At the DFT-r2SCAN level, an O atom (bonded to 2 Ga and 1 Zn; 2.83 Å from the defect) at interstitial H (charge +1; as a hydroxyl; nearest metals Zn at 2.4 Å, Zn at 2.6 Å, Ga at 2.6 Å, In at 2.8 Å and Ga at 2.8 Å) in amorphous In-Ga-Zn oxide (In:Ga:Zn = 1:1:2) (remark: not checked against measurements; a learned potential made the glass; without the cell's charged background, about 0.2 eV higher per unit of positive charge; with the core hole its sign may differ) shows an O 1s binding energy shift without final-state effects, relative to the O average in the defect-free film of 0.48 eV and an O 1s BE shift (initial state only, same atom, defective minus pristine) of 0.15 eV.

At the DFT-r2SCAN level, an O atom (bonded to 4 Zn; 3.46 Å from the defect) at an O vacancy holding one H (charge +1; as H on metal; the missing O was bonded to 4 Zn; nearest metals Zn at 1.9 Å, Zn at 2.0 Å, Zn at 2.1 Å, Zn at 2.7 Å and Zn at 3.4 Å) in amorphous ternary oxide containing indium and zinc in a mole ratio of 1 to 3 (remark: not checked against measurements; a learned potential made the glass; without the cell's charged background, about 0.2 eV higher per unit of positive charge; with the core hole its sign may differ) shows an O 1s binding energy shift without final-state effects, relative to the O average in the defect-free film of 0.39 eV and an O 1s BE shift (initial state only, same atom, defective minus pristine) of 0.27 eV.

According to DFT-r2SCAN, an O atom (bonded to 2 In and 1 Ga; 2.56 Å from the defect) at an O vacancy (charge +2; the missing O was bonded to 1 In, 2 Ga and 1 Zn; nearest metals Zn at 2.4 Å, Ga at 2.5 Å, In at 2.8 Å, Ga at 2.9 Å and Ga at 3.5 Å) in a-InGaZnO (In:Ga:Zn = 3:2:1) (remark: not checked against measurements; a learned potential made the glass; without the cell's charged background, about 0.2 eV higher per unit of positive charge; with the core hole its sign may differ) has an O 1s binding energy shift without final-state effects, relative to the O average in the defect-free film of 0.35 eV and an O 1s BE shift (initial state only, same atom, defective minus pristine) of 0.46 eV.

At the DFT-r2SCAN level, an O atom (bonded to 1 In and 3 Zn; 3.66 Å from the defect) at an O vacancy (charge 0; the missing O was bonded to 1 In and 3 Zn; nearest metals In at 1.9 Å, Zn at 2.0 Å, Zn at 2.3 Å, Zn at 2.4 Å and In at 2.9 Å) in amorphous ternary oxide containing indium and zinc in a mole ratio of 1 to 1 (remark: not checked against measurements; a learned potential made the glass; it may ionize in a larger cell; with the core hole its sign may differ) shows an O 1s binding energy shift without final-state effects, relative to the O average in the defect-free film of 0.66 eV and an O 1s BE shift (initial state only, same atom, defective minus pristine) of 0.16 eV.

According to DFT-r2SCAN, an O atom (bonded to 1 In, 1 Ga and 1 Zn; 3.18 Å from the defect) at an O vacancy holding one H (charge -1; as H on metal; the missing O was bonded to 1 Ga and 3 Zn; nearest metals Zn at 1.5 Å, Ga at 1.7 Å, Zn at 2.0 Å, Zn at 2.3 Å and Ga at 3.4 Å) in a-InGaZnO (In:Ga:Zn = 1:3:6) (remark: not checked against measurements; a learned potential made the glass; metals trap two of the electrons, and in HSE06 such forms are almost never as stable as charge +1; without the cell's charged background, about 0.2 eV higher per unit of positive charge; with the core hole its sign may differ) has an O 1s binding energy shift without final-state effects, relative to the O average in the defect-free film of -0.71 eV and an O 1s BE shift (initial state only, same atom, defective minus pristine) of -0.39 eV.

According to DFT-r2SCAN, an O atom (bonded to 3 In; 3.73 Å from the defect) at interstitial H (charge +1; as a hydroxyl; nearest metals In at 2.6 Å, Ga at 2.7 Å, In at 2.7 Å, In at 2.9 Å and In at 3.0 Å) in a-InGaZnO (In:Ga:Zn = 3:1:1) (remark: not checked against measurements; a learned potential made the glass; without the cell's charged background, about 0.2 eV higher per unit of positive charge; with the core hole its sign may differ) has an O 1s binding energy shift without final-state effects, relative to the O average in the defect-free film of -0.08 eV and an O 1s BE shift (initial state only, same atom, defective minus pristine) of 0.23 eV.

At the DFT-r2SCAN level, an O atom (bonded to 3 In; 3.03 Å from the defect) at an O vacancy holding one H (charge +1; as H on metal; the missing O was bonded to 4 In; nearest metals In at 2.0 Å, In at 2.5 Å, In at 2.6 Å, In at 3.4 Å and In at 4.2 Å) in a-InGaZnO (In:Ga:Zn = 10:1:1) (remark: not checked against measurements; a learned potential made the glass; without the cell's charged background, about 0.2 eV higher per unit of positive charge; with the core hole its sign may differ) shows an O 1s binding energy shift without final-state effects, relative to the O average in the defect-free film of -0.07 eV and an O 1s BE shift (initial state only, same atom, defective minus pristine) of -0.17 eV.

According to DFT-r2SCAN, an O atom (bonded to 1 Ga and 3 Zn; 3.11 Å from the defect) at interstitial H (charge -1; as a hydroxyl; nearest metals Ga at 2.3 Å, Zn at 2.4 Å, Ga at 2.6 Å, Ga at 2.7 Å and Zn at 2.8 Å) in amorphous Ga-Zn oxide (Ga:Zn = 1:2) (remark: not checked against measurements; a learned potential made the glass; it may ionize in a larger cell; metals trap two of the electrons, and in HSE06 such forms are almost never as stable as charge +1; without the cell's charged background, about 0.2 eV higher per unit of positive charge; with the core hole its sign may differ) has an O 1s binding energy shift without final-state effects, relative to the O average in the defect-free film of 0.25 eV and an O 1s BE shift (initial state only, same atom, defective minus pristine) of -0.21 eV.

At the DFT-r2SCAN level, an O atom (bonded to 2 In, 1 Ga and 1 Zn; 2.85 Å from the defect) at an O vacancy with one H 2.3 Å away (charge -1; as H on metal; the missing O was bonded to 2 In and 1 Zn; the metals nearest to the vacant site are In at 1.6 Å, In at 1.8 Å, Zn at 2.3 Å, Zn at 2.8 Å and Zn at 3.3 Å) in a-InGaZnO (In:Ga:Zn = 2:1:2) (remark: not checked against measurements; a learned potential made the glass; metals trap two of the electrons, and in HSE06 such forms are almost never as stable as charge +1; without the cell's charged background, about 0.2 eV higher per unit of positive charge; with the core hole its sign may differ) shows an O 1s binding energy shift without final-state effects, relative to the O average in the defect-free film of 0.12 eV and an O 1s BE shift (initial state only, same atom, defective minus pristine) of 0.07 eV.

At the DFT-r2SCAN level, an O atom (bonded to 1 In and 3 Zn; 3.00 Å from the defect) at interstitial H (charge -1; as H on metal; nearest metals Zn at 1.6 Å, Zn at 1.6 Å, Zn at 2.6 Å, Zn at 2.7 Å and Zn at 2.9 Å) in amorphous ternary oxide containing indium and zinc in a mole ratio of 1 to 5 (remark: not checked against measurements; a learned potential made the glass; the structure isn't a minimum in HSE06; usually not the lowest form at this charge; includes a lasting rearrangement of the glass; without the cell's charged background, about 0.2 eV higher per unit of positive charge; with the core hole its sign may differ) shows an O 1s binding energy shift without final-state effects, relative to the O average in the defect-free film of 0.29 eV and an O 1s BE shift (initial state only, same atom, defective minus pristine) of -0.23 eV.

According to DFT-r2SCAN, an O atom (bonded to 3 In and 1 Zn; 2.81 Å from the defect) at an O vacancy (charge 0; the missing O was bonded to 2 In, 1 Ga and 1 Zn; nearest metals Zn at 1.7 Å, Ga at 2.0 Å, In at 2.4 Å, In at 2.6 Å and Ga at 3.2 Å) in a-InGaZnO (In:Ga:Zn = 4:1:1) (remark: not checked against measurements; a learned potential made the glass; with the core hole its sign may differ) has an O 1s binding energy shift without final-state effects, relative to the O average in the defect-free film of -0.33 eV and an O 1s BE shift (initial state only, same atom, defective minus pristine) of -0.15 eV.

At the DFT-r2SCAN level, an O atom (bonded to 1 In and 2 Ga; 1.77 Å from the defect) at interstitial H (charge +1; as a hydroxyl; nearest metals Ga at 2.5 Å, In at 2.6 Å, Ga at 2.6 Å, In at 2.7 Å and In at 2.9 Å) in amorphous ternary oxide containing indium and gallium in a mole ratio of 1 to 2 (remark: not checked against measurements; a learned potential made the glass; without the cell's charged background, about 0.2 eV higher per unit of positive charge; with the core hole its sign may differ) shows an O 1s binding energy shift without final-state effects, relative to the O average in the defect-free film of 0.82 eV and an O 1s BE shift (initial state only, same atom, defective minus pristine) of 0.20 eV.

According to DFT-r2SCAN, an O atom (bonded to 2 In and 1 Ga; 3.12 Å from the defect) at an O vacancy with one H 2.6 Å away (charge -1; as H on metal; the missing O was bonded to 3 In and 1 Zn; the metals nearest to the vacant site are In at 1.8 Å, Zn at 2.3 Å, In at 2.3 Å, In at 2.6 Å and Zn at 2.8 Å) in a-InGaZnO (In:Ga:Zn = 2:1:3) (remark: not checked against measurements; a learned potential made the glass; it may ionize in a larger cell; metals trap two of the electrons, and in HSE06 such forms are almost never as stable as charge +1; without the cell's charged background, about 0.2 eV higher per unit of positive charge; with the core hole its sign may differ) has an O 1s binding energy shift without final-state effects, relative to the O average in the defect-free film of -0.20 eV and an O 1s BE shift (initial state only, same atom, defective minus pristine) of -0.25 eV.

At the DFT-r2SCAN level, an O atom (bonded to 3 Ga; 2.67 Å from the defect) at interstitial H (charge -1; as H on metal; nearest metals Ga at 1.6 Å, Ga at 2.7 Å, Ga at 3.2 Å, Ga at 3.2 Å and Zn at 3.4 Å) in amorphous ternary oxide containing gallium and zinc in a mole ratio of 5 to 1 (remark: not checked against measurements; a learned potential made the glass; usually not the lowest form at this charge; includes a lasting rearrangement of the glass; without the cell's charged background, about 0.2 eV higher per unit of positive charge; with the core hole its sign may differ) shows an O 1s binding energy shift without final-state effects, relative to the O average in the defect-free film of 0.40 eV and an O 1s BE shift (initial state only, same atom, defective minus pristine) of 0.18 eV.

According to DFT-r2SCAN, an O atom (bonded to 4 In; 3.10 Å from the defect) at an O vacancy (charge +2; the missing O was bonded to 3 In; nearest metals In at 2.2 Å, In at 2.3 Å, In at 2.4 Å, Ga at 3.6 Å and Ga at 3.8 Å) in amorphous In-Ga oxide (In:Ga = 3:1) (remark: not checked against measurements; a learned potential made the glass; includes a lasting rearrangement of the glass; without the cell's charged background, about 0.2 eV higher per unit of positive charge; with the core hole its sign may differ) has an O 1s binding energy shift without final-state effects, relative to the O average in the defect-free film of 0.64 eV and an O 1s BE shift (initial state only, same atom, defective minus pristine) of 0.27 eV.

According to DFT-r2SCAN, an O atom (bonded to 3 Ga; 2.85 Å from the defect) at an O vacancy holding one H (charge -1; as H on metal; the missing O was bonded to 2 Ga and 1 Zn; nearest metals Ga at 1.7 Å, Zn at 2.0 Å, Ga at 2.5 Å, Zn at 3.0 Å and Ga at 3.1 Å) in amorphous ternary oxide containing gallium and zinc in a mole ratio of 2 to 1 (remark: not checked against measurements; a learned potential made the glass; metals trap two of the electrons; without the cell's charged background, about 0.2 eV higher per unit of positive charge; with the core hole its sign may differ) has an O 1s binding energy shift without final-state effects, relative to the O average in the defect-free film of 0.01 eV and an O 1s BE shift (initial state only, same atom, defective minus pristine) of -0.09 eV.

According to DFT-r2SCAN, an O atom (bonded to 1 In and 2 Ga; 1.82 Å from the defect) at interstitial H (charge -1; as a hydroxyl; nearest metals Zn at 2.6 Å, In at 2.6 Å, Ga at 2.6 Å, Zn at 2.6 Å and Ga at 2.7 Å) in amorphous In-Ga-Zn oxide (In:Ga:Zn = 5:1:3) (remark: not checked against measurements; a learned potential made the glass; it may ionize in a larger cell; metals trap two of the electrons, and in HSE06 such forms are almost never as stable as charge +1; includes a lasting rearrangement of the glass; without the cell's charged background, about 0.2 eV higher per unit of positive charge; with the core hole its sign may differ) has an O 1s binding energy shift without final-state effects, relative to the O average in the defect-free film of 0.76 eV and an O 1s BE shift (initial state only, same atom, defective minus pristine) of 0.16 eV.

According to DFT-r2SCAN, an O atom (bonded to 3 In; 2.88 Å from the defect) at an O vacancy holding two H (charge 0; as two H on metals; the missing O was bonded to 3 In; nearest metals In at 1.8 Å, In at 2.3 Å, In at 2.4 Å, In at 3.1 Å and In at 3.3 Å) in amorphous ternary oxide containing indium and zinc in a mole ratio of 5 to 1 (remark: not checked against measurements; a learned potential made the glass; with the core hole its sign may differ) has an O 1s binding energy shift without final-state effects, relative to the O average in the defect-free film of -0.16 eV and an O 1s BE shift (initial state only, same atom, defective minus pristine) of -0.03 eV.

At the DFT-r2SCAN level, an O atom (bonded to 4 Zn; 3.73 Å from the defect) at an O vacancy holding two H (charge +2; as one H on metal and a hydroxyl; the missing O was bonded to 1 Ga and 2 Zn; nearest metals Ga at 1.7 Å, Zn at 2.1 Å, Zn at 2.1 Å, Zn at 2.9 Å and Zn at 3.8 Å) in amorphous ternary oxide containing gallium and zinc in a mole ratio of 1 to 1 (remark: not checked against measurements; a learned potential made the glass; without the cell's charged background, about 0.2 eV higher per unit of positive charge; with the core hole its sign may differ) shows an O 1s binding energy shift without final-state effects, relative to the O average in the defect-free film of -0.03 eV and an O 1s BE shift (initial state only, same atom, defective minus pristine) of 0.29 eV.

At the DFT-r2SCAN level, an O atom (bonded to 2 In and 2 Ga; 3.32 Å from the defect) at an O vacancy holding one H (charge -1; as H on metal; the missing O was bonded to 1 In and 2 Ga; nearest metals Ga at 1.6 Å, In at 1.7 Å, Ga at 2.2 Å, Ga at 3.3 Å and In at 3.4 Å) in amorphous In-Ga oxide (In:Ga = 1:5) (remark: not checked against measurements; a learned potential made the glass; metals trap two of the electrons, and in HSE06 such forms are almost never as stable as charge +1; includes a lasting rearrangement of the glass; without the cell's charged background, about 0.2 eV higher per unit of positive charge; with the core hole its sign may differ) shows an O 1s binding energy shift without final-state effects, relative to the O average in the defect-free film of -0.22 eV and an O 1s BE shift (initial state only, same atom, defective minus pristine) of 0.07 eV.

According to DFT-r2SCAN, an O atom (bonded to 1 In and 2 Zn; 3.92 Å from the defect) at interstitial H (charge +1; as a hydroxyl; nearest metals Zn at 2.5 Å, In at 2.5 Å, In at 2.8 Å, In at 2.9 Å and Ga at 2.9 Å) in a-InGaZnO (In:Ga:Zn = 3:1:2) (remark: not checked against measurements; a learned potential made the glass; without the cell's charged background, about 0.2 eV higher per unit of positive charge; with the core hole its sign may differ) has an O 1s binding energy shift without final-state effects, relative to the O average in the defect-free film of -0.20 eV and an O 1s BE shift (initial state only, same atom, defective minus pristine) of 0.10 eV.

At the DFT-r2SCAN level, an O atom (bonded to 2 In and 2 Ga; 3.10 Å from the defect) at interstitial H (charge +1; as a hydroxyl; nearest metals Ga at 2.3 Å, In at 2.6 Å, Ga at 2.8 Å, Ga at 2.8 Å and Ga at 2.9 Å) in a-InGaZnO (In:Ga:Zn = 1:2:1) (remark: not checked against measurements; a learned potential made the glass; without the cell's charged background, about 0.2 eV higher per unit of positive charge; with the core hole its sign may differ) shows an O 1s binding energy shift without final-state effects, relative to the O average in the defect-free film of 0.06 eV and an O 1s BE shift (initial state only, same atom, defective minus pristine) of 0.00 eV.

According to DFT-r2SCAN, an O atom (bonded to 1 In, 1 Ga and 2 Zn; 3.74 Å from the defect) at interstitial H (charge +1; as a hydroxyl; nearest metals Ga at 2.5 Å, Ga at 2.5 Å, Ga at 3.3 Å, Zn at 3.4 Å and Ga at 3.5 Å) in a-InGaZnO (In:Ga:Zn = 1:3:2) (remark: not checked against measurements; a learned potential made the glass; without the cell's charged background, about 0.2 eV higher per unit of positive charge; with the core hole its sign may differ) has an O 1s binding energy shift without final-state effects, relative to the O average in the defect-free film of -0.22 eV and an O 1s BE shift (initial state only, same atom, defective minus pristine) of 0.02 eV.

At the DFT-r2SCAN level, an O atom (bonded to 2 In and 1 Ga; 2.70 Å from the defect) at an O vacancy holding one H (charge +1; as H on metal; the missing O was bonded to 1 In and 2 Ga; nearest metals Ga at 1.9 Å, In at 2.3 Å, Ga at 2.8 Å, In at 3.5 Å and In at 3.6 Å) in amorphous ternary oxide containing indium and gallium in a mole ratio of 1 to 1 (remark: not checked against measurements; a learned potential made the glass; without the cell's charged background, about 0.2 eV higher per unit of positive charge; with the core hole its sign may differ) shows an O 1s binding energy shift without final-state effects, relative to the O average in the defect-free film of -0.38 eV and an O 1s BE shift (initial state only, same atom, defective minus pristine) of -0.11 eV.